{"formula": "Pb3Mg2Se3TeS", "sg": "Imm2", "xc": "DFT-LDA", "remark": "doubtful: it includes the strain energy of another functional's geometry", "energy of mixing ΔE_mix (reference states: Mg2Pb3Se3Te2 and Mg2Pb3Se3S2, both in space group Imm2) [meV per atom]": 9.713}